First-principles data

ordered Hf0.5Zr0.5O2 in #65, Mn(Zr) defect; r2SCAN; closest manganese–oxygen distance, charge state +2 1.89 Å; Δr(Mn) from the lattice site, q = +2 0.01 Å
cubic SrTiO3 in Pm-3m, interstitial Mn; r2SCAN (remark: this charge state isn't settled); closest manganese–oxygen distance, charge state +7 1.69 Å; closest manganese–oxygen distance, charge state +5 1.77 Å